Simulation summary

r2SCAN+rVV10 predicts that ScNbNi<sub>2</sub>Sn<sub>2</sub> [R3m, no. 160] has a magnetic moment of 0.00 Bohr magnetons per atom.
r2SCAN+U predicts that Mn<sub>5</sub>O<sub>8</sub> [C2/m, no. 12] has a magnetic moment of 0.00 Bohr magnetons per atom.